First-principles data

KZnHgAlS4 (space group C2, No. 5) | PET-MAD-S 1.6 (machine-learned potential) (remark: doubtful: the cell and its end members may not have kept one structure) | KHg2AlS4–KZn2AlS4 mixing energy (I222 endmembers as reference): 7.359 meV atom⁻¹